Computed values

Formula, Space group, System, Method, Remark, Result
"vacancy-compensated Sr-doped Hf0.5Zr0.5O2 (monoclinic, P21/c) with 3.12% Sr on cation sites and 1.56% vacancies on O sites", -, "epitaxially strained to the (001) plane of the polar phase at +3% biaxial strain, in its own lowest-energy orientation, single Zr16Hf15SrO63 SQS", r2SCAN+rVV10, -, effective CN of O 3.4; mean bond distance of O to its bonded neighbours 2.140 Å
tetragonal SnAuCu, "I4/mmm, #139", "single-crystalline, specularity parameter p = 0, average over crystal orientations", r2SCAN+SOC + a Boltzmann size-effect model, not checked against measurements; its bulk resistivity comes from a calculation that missed its lab check, resistivity of a 5 nm wide square wire at 295 K 37.0 μΩ cm; resistivity of a 10 nm wide square wire at 295 K 24.7 μΩ cm; resistivity of a 20 nm wide square wire at 295 K 18.5 μΩ cm; resistivity of a 50 nm wide square wire at 295 K 14.9 μΩ cm
reaction H2O2 + Ge(OH)2(SiH3)2 → H2O + Ge(OH)2(SiH3)(OSiH3) in aqueous solution, -, "1 mol dm⁻³ in pure water, undissociated forms, no explicit solvent", ωB97M-V/SMD//B3LYP-D4, checked against only a few measurements, free-energy change ΔG from reactants to products at 25 °C -456.6 kJ mol⁻¹; electronic reaction energy -472.5 kJ mol⁻¹
anatase TiO2 with 1 Mg_Ti + 1 Mg_i per 16 f.u., -, "zero-stress geometry, most favorable configuration found, SG Pmm2, directions from the ideal anatase cell, a ≤ b", r2SCAN+rVV10, "not checked against measurements; the cell is polar, so this may be a frozen ferroelectric's response; includes local shifts around the defects", ionic polarization calculated from formal charges 2.9 μC cm⁻²
SiO2 on 4H-SiC(0001) and (000-1), -, C atom (bonded to 4 Si at 1.85 to 1.90 Å; 3.2 Å from the defect's centre; 1.4 Å into the 4H-SiC from the interface at the Si face (0001) of 4H-SiC) at Si on C's site (charge 0; 1.1 Å into the 4H-SiC from the interface at the Si face (0001) of 4H-SiC) in a stack, PBEsol ΔSCF on HSE06 geometries, atoms' shifts narrowly missed their lab check; one small model of the interface, "C 1s BE shift vs. the same atom without the defect -0.08 eV; C 1s core-level shift in the initial-state approximation, with respect to the same atom in the absence of the defect -0.05 eV; contribution of final-state screening to the carbon 1s XPS shift compared with the same atom without the defect -0.03 eV"
β-Si3N4(0001) surface with 6.0 OH groups and 6.0 NH groups per nm², -, "etch step (*N)SiF3 + HF(g) + H2O(g) → *NH + H2O(g) + SiF4(g) (HF breaking the last Si-N back bond, with H2O as the proton's relay; once the site has reacted with 2 HF), simulation cell of 1.50 nm²", HSE06-D3(BJ)//r2SCAN+rVV10 with a ωB97M-V cluster correction, "not checked against measurements; the surface is metastable, as it has a lower form", E(slab with both reactants co-adsorbed) − E(slab) − ΣE(isolated molecules) -1.12 eV; E_rxn (non-interacting products minus non-interacting reactants) -0.81 eV; ΔE (separated reactants → adsorbed products) -1.66 eV; energy required to desorb both gaseous products 0.85 eV
"solid lead 2,4-pentanedionate (Pb(C5H7O2)2)", -, "molecular crystal, space group P21/c, Z = 4 in the primitive cell", PBE0-D4//rev-vdW-DF2, the same calculation in rev-vdW-DF2 missed its lab check on differences between like compounds, electronic energy change on sublimation (no vibrational terms) 120.7 kJ mol⁻¹; heat of sublimation at 298 K 116.3 kJ mol⁻¹; DFT-D4 dispersion term in the electronic sublimation energy 120.9 kJ mol⁻¹
amorphous indium gallium zinc oxide with an atomic ratio of In:Ga:Zn = 4:1:1, -, "Zn atom (bonded to 4 O; 3.76 Å from the defect) at interstitial H (charge -1; as H on metal; nearest metals In at 1.8 Å, Zn at 2.1 Å, In at 2.6 Å, Zn at 2.8 Å and In at 3.0 Å)", r²SCAN, "not checked against measurements; a learned potential made the glass; usually not the lowest form at this charge; without the cell's charged background, about 0.2 eV higher per unit of positive charge; with the core hole its sign may differ", initial-state chemical shift of the Zn 1s binding energy from its mean in the defect-free film 0.21 eV; initial-state zinc 1s core-electron binding energy minus that of the same atom without the defect -0.01 eV
"indium gallium oxide (amorphous, 1 In per 1 Ga)", -, "O atom (bonded to 3 In and 1 Ga at 1.85 to 2.40 Å), sample 4, generated by quenching, no defect introduced", LAK on r2SCAN geometries, such values missed their lab check; a learned potential made the glass, ¹⁷O quadrupolar coupling constant C_Q 2.85 MHz
4H-silicon carbide, -, "Ti-vacancy pair (Ti_Si–V_C), 4H polytype, charge -1, spin 1/2, on the hexagonal site of C and the quasi-cubic site of Si, about Cs symmetry, nucleus: Ti with 3 C at 2.07 to 2.19 Å and 1 Si at 2.63 Å, part of the defect and with the most spin", DD-PBE0 on HSE06 geometries, "transition-metal guests' couplings missed their lab check; the orbital term is left out, and may be large", anisotropic HFCC b(⁴⁷Ti) in A∥ = A_iso + 2b -8.43 MHz
gas-phase reaction Te(OMe)2 + H2O → Te(OH)(OMe) + MeOH, -, -, ωB97M-V//PBE0-D3(BJ), not checked against measurements; the barrier from the reactants' complex may be much higher, "enthalpy of activation at 298 K (one step, relative to separated reactants) 49.7 kJ mol⁻¹; single-step Gibbs energy of the transition state relative to separated reactants at 298 K and 1 bar 97 kJ mol⁻¹; single-step Gibbs energy of the transition state relative to separated reactants at 500 K and 1 bar 129 kJ mol⁻¹; single-step Gibbs energy of the transition state relative to separated reactants at 700 K and 1 bar 160 kJ mol⁻¹"
Ru(0001) with a terrace Br density of 1.0 per nm², -, "etch step *RuBr + *Br → RuBr2(g) (the Ru is an adatom, and takes Br from the terrace), surface area of 1.01 nm² per cell", rev-vdW-DF2//r2SCAN+rVV10, not checked against measurements; its electronic state is in doubt; the open-shell product is less sure, ΔE to the separated products 5.50 eV